First-principles data

At the hybrid DFT (HSE06) level, Zn3Cd3Se2Te4 (P3m1) shows a ρ of 5.527 g/cm³, a mean NN distance of 2.656 Å, a unit cell dimension a of 4.376 Å, a c of 21.78 Å and an average Zn-site bond length (4 nearest neighbors) of 2.627 Å.
At the DFT (r2SCAN) level, tetragonal Na2SrSnS4 (I-42m) shows a ρ of 3.401 g/cm³, a mean NN distance of 2.612 Å, a unit cell dimension a of 7.107 Å, a c of 7.358 Å and an average Na-site bond length (14 nearest neighbors) of 3.359 Å. When Na2SrSnS4 (trigonal, R3c) is measured, the density is 3.248 g/cm³ (calculated from X-ray cell).
According to hybrid DFT (HSE06), triclinic Na5LiCl3Br3 (P1) has a ρ of 2.104 g/cm³, a mean NN distance of 2.612 Å, a unit cell dimension a of 6.284 Å, a unit-cell parameter b of 7.614 Å, a c of 8.862 Å and a mean interatomic distance between lithium and its 4 nearest neighbouring atoms of 2.487 Å.
At the DFT (r2SCAN) level, orthorhombic Ti2RuMoN2 (Imm2) shows a ρ of 7.663 g/cm³, a mean NN distance of 2.075 Å, a unit cell dimension a of 4.185 Å, a unit-cell parameter b of 4.234 Å, a c of 7.847 Å and an average Ru-site bond length (3 nearest neighbors) of 2.133 Å.
At the DFT (r2SCAN) level, hexagonal Pt5Al (P-62m) shows a ρ of 18.45 g/cm³, a mean NN distance of 2.768 Å, a unit cell dimension a of 4.801 Å, a c of 4.519 Å and an average Al-site bond length (12 nearest neighbors) of 2.770 Å.
According to DFT (r2SCAN), orthorhombic AgTaPt2 (Pmm2) has a ρ of 17.50 g/cm³, a mean NN distance of 2.805 Å, a unit cell dimension a of 2.805 Å, a unit-cell parameter b of 4.668 Å, a c of 4.920 Å and an average Ag-site bond length (12 nearest neighbors) of 2.834 Å.
At the DFT (r2SCAN) level, tetragonal Ba4Co2Ag2CN (I4/mmm) shows a ρ of 6.218 g/cm³, a mean NN distance of 2.555 Å, a unit cell dimension a of 8.233 Å, a c of 7.164 Å, a mean interatomic distance between nitrogen and its 2 nearest neighbouring atoms of 1.800 Å and a mean interatomic distance between carbon and its 2 nearest neighbouring atoms of 1.782 Å.
At the DFT (r2SCAN) level, tetragonal Ta3TiV2C6 (P4mm) shows a ρ of 10.25 g/cm³, a mean NN distance of 2.100 Å, a unit cell dimension a of 3.089 Å, a c of 12.98 Å and an average Ti-site bond length (6 nearest neighbors) of 2.174 Å.
At the DFT (r2SCAN) level, orthorhombic Ta4NbV2 (Cmmm) shows a ρ of 12.90 g/cm³, a mean NN distance of 2.640 Å, a unit cell dimension a of 5.093 Å, a unit-cell parameter b of 8.622 Å, a c of 5.384 Å and a mean interatomic distance between vanadium and its 4 nearest neighbouring atoms of 2.525 Å.
According to DFT-PBEsol, tetragonal Ti3ZnAl2 (P4/mmm) has a ρ of 4.714 g/cm³, a mean NN distance of 2.772 Å, a unit cell dimension a of 2.777 Å, a c of 12.01 Å and an average Zn-site bond length (12 nearest neighbors) of 2.770 Å.
According to DFT (r2SCAN), tetragonal ordered In0.5Ga0.5As0.25Sb0.75 (P-4m2) has a ρ of 5.542 g/cm³, a mean NN distance of 2.666 Å, a unit cell dimension a of 4.403 Å, a c of 12.51 Å and an average Ga-site bond length (4 nearest neighbors) of 2.669 Å.
According to hybrid DFT (HSE06), tetragonal BeAu2SiSe4 (I-42m) has a ρ of 6.995 g/cm³, a mean NN distance of 2.367 Å, a unit cell dimension a of 5.352 Å, a c of 12.38 Å and a mean interatomic distance between gold and its 4 nearest neighbouring atoms of 2.608 Å.
According to DFT (r2SCAN), tetragonal LaMgGa2Al (I-4m2) has a ρ of 5.118 g/cm³, a mean NN distance of 2.738 Å, a unit cell dimension a of 4.356 Å, a c of 11.27 Å and an average Mg-site bond length (4 nearest neighbors) of 2.684 Å.
At the DFT-PBEsol level, TaMo2N3 (Amm2) shows a ρ of 11.31 g/cm³, a mean NN distance of 2.175 Å, a unit cell dimension a of 2.842 Å, a unit-cell parameter b of 2.871 Å, a c of 14.93 Å and an average Mo-site bond length (6 nearest neighbors) of 2.185 Å.
At the DFT (r2SCAN) level, rhombohedral silver aluminum sulfide (AgAlS2) (R-3m) shows a ρ of 4.203 g/cm³, a mean NN distance of 2.372 Å, a unit cell dimension a of 3.529 Å, a c of 21.86 Å and a minimum pair distance r_min around Ag sites of 2.360 Å. When AgAlS2 (chalcopyrite, I-42d) is measured, the density is 3.94 g/cm³.
At the DFT (r2SCAN) level, hexagonal Ga2N (P63mc) shows a ρ of 6.838 g/cm³, a mean NN distance of 2.142 Å, a unit cell dimension a of 3.059 Å, a c of 9.195 Å and an average Ga-site bond length (3 nearest neighbors) of 2.155 Å.
At the DFT (r2SCAN) level, rhombohedral NaScTiPbO6 (R3) shows a ρ of 5.759 g/cm³, a mean NN distance of 2.013 Å, a unit cell dimension a of 5.364 Å, a c of 14.54 Å, a mean interatomic distance between lead and its 6 nearest neighbouring atoms of 2.193 Å and a mean interatomic distance between titanium and its 6 nearest neighbouring atoms of 1.993 Å.
According to hybrid DFT (HSE06), monoclinic CaN6 (P21/m) has a ρ of 2.149 g/cm³, a mean NN distance of 1.352 Å, a unit cell dimension a of 5.178 Å, a unit-cell parameter b of 3.647 Å, a c of 10.24 Å and a conventional unit cell angle β of 97.11 °. Experiment gives CaN6 (Fddd) a density of 2.2 g/cm³.
At the DFT (r2SCAN) level, hexagonal LaIr3Rh2 (P6/mmm) shows a ρ of 14.55 g/cm³, a mean NN distance of 2.716 Å, a unit cell dimension a of 5.305 Å, a c of 4.316 Å and an average Rh-site bond length (6 nearest neighbors) of 2.646 Å.
At the DFT (r2SCAN) level, trigonal TiNb2RuN4 (P-3m1) shows a ρ of 7.838 g/cm³, a mean NN distance of 2.172 Å, a unit cell dimension a of 2.952 Å, a c of 10.97 Å and an average Nb-site bond length (6 nearest neighbors) of 2.202 Å.
According to DFT (r2SCAN), orthorhombic ordered Cd0.5Hg0.5Se0.5Te0.5 (I212121) has a ρ of 6.699 g/cm³, a mean NN distance of 2.717 Å, a unit cell dimension a of 6.369 Å, a unit-cell parameter b of 6.372 Å, a c of 12.70 Å and an average Hg-site bond length (4 nearest neighbors) of 2.767 Å.
According to DFT (r2SCAN), trigonal AgZr (P-3m1) has a ρ of 8.158 g/cm³, a mean NN distance of 2.969 Å, a unit cell dimension a of 3.052 Å, a c of 10.04 Å and an average Ag-site bond length (12 nearest neighbors) of 3.011 Å.
At the DFT (r2SCAN) level, SrPdO3 (P6322) shows a ρ of 5.287 g/cm³, a mean NN distance of 2.117 Å, a unit cell dimension a of 5.712 Å, a c of 5.380 Å and an average Sr-site bond length (6 nearest neighbors) of 2.523 Å.
At the DFT (r2SCAN) level, Hf4O (Pm-3m) shows a ρ of 13.36 g/cm³, a mean NN distance of 2.433 Å, a unit cell dimension a of 4.494 Å and a mean first-shell distance at the Hf site of 2.867 Å.
According to r2SCAN+D3(BJ), Ge3SSe5 (P3m1) has a ρ of 5.324 g/cm³, a mean NN distance of 2.525 Å, a unit cell dimension a of 3.564 Å, a c of 18.29 Å and an average Ge-site bond length (6 nearest neighbors) of 2.529 Å.
At the DFT (r2SCAN) level, pseudocubic Si3P4 (P-43m) ((110) plane strained biaxially by -0.75%) shows a ρ of 2.674 g/cm³, a mean NN distance of 2.262 Å, a shortest Si nearest-neighbour distance of 2.261 Å, a first-shell Si bond distance (max.) of 2.270 Å and an ε_zz (z normal to the (110) plane) of 0.302 %.
According to DFT (r2SCAN), monoclinic HfZr2VN4 (P2/m) has a ρ of 8.548 g/cm³, a mean NN distance of 2.228 Å, a unit cell dimension a of 5.473 Å, a unit-cell parameter b of 3.214 Å, a c of 5.487 Å and a conventional unit cell angle β of 109.6 °.
According to DFT (r2SCAN), trigonal Nb2CN (P3m1) has a ρ of 6.447 g/cm³, a mean NN distance of 2.030 Å, a unit cell dimension a of 3.294 Å, a c of 5.806 Å and an average Nb-site bond length (4 nearest neighbors) of 2.077 Å.
According to DFT (r2SCAN), Tl2YbCl4 (I4/mmm) has a ρ of 5.339 g/cm³, a mean NN distance of 2.769 Å, a unit cell dimension a of 5.311 Å, a c of 15.96 Å and an average Tl-site bond length (9 nearest neighbors) of 3.567 Å.
According to DFT (r2SCAN), tetragonal NaAu2Cl3 (I4/mmm) (remark: doubtful) has a ρ of 5.822 g/cm³, a mean NN distance of 2.396 Å, a unit cell dimension a of 4.505 Å, a c of 14.71 Å and an average Au-site bond length (6 nearest neighbors) of 2.919 Å.
According to DFT (r2SCAN), cubic Ag3Ge (Pm-3m) has a ρ of 9.490 g/cm³, a mean NN distance of 2.905 Å, a unit cell dimension a of 4.108 Å and an average Ag-site bond length (12 nearest neighbors) of 2.905 Å.
According to DFT (r2SCAN), CsCaLaI6 (P312) has a ρ of 3.648 g/cm³, a mean NN distance of 3.231 Å, a unit cell dimension a of 8.178 Å, a c of 8.436 Å and an average I-site bond length (2 nearest neighbors) of 3.165 Å.